{"formula": "rhombohedral MgIn2SnO6", "sg": "R3", "case": "neutral antisite magnesium on the indium sublattice (site 2 of 2), 40-atom cell, μ_i = μ_i(pure element)", "xc": "PBEsol+D3(BJ)", "remark": "doubtful: it includes the strain energy of another functional's geometry", "formation enthalpy [eV]": -0.18}